| formula | symmetry | case | theory | electron effective mass m* [m0] |
|---|---|---|---|---|
| Sc3Ga2Al3P8 | Cmm2 | +1.6% biaxial strain in the (001) plane | LDA | 0.32 |
| LiYNiSn | F-43m | - | MS0 | 0.73 |
| Mg2GaVO6 | R3 | on the lattice of Mg2InVO6 | WC | 1.03 |
| Ag3AsSe3 | R3c | +1.5% biaxial strain in the (0001) plane, other dimensions held | PBEsol | 0.38 |